Computed values

With r²SCAN+rVV10, we obtain for triclinic cesium lanthanum osmium bromide (Cs4La6OsBr13) in P-1 a Cs 5p orbital occupancy per atom of 6.0, a cesium 5p band centre (filled states only, valence band top at zero) of -10.98 eV, a La 5d orbital occupancy per atom of 1.9, a lanthanum 5d band centre (filled states only, valence band top at zero) of -3.08 eV, a La 4f orbital occupancy per atom of 0.2 and a lanthanum 4f band centre (filled states only, valence band top at zero) of -3.06 eV.
Calculations on cubic Dy-Mg-Rh compound Dy4MgRh in F-43m with DFT (r2SCAN) yield an enthalpy of formation of -0.44 eV/atom.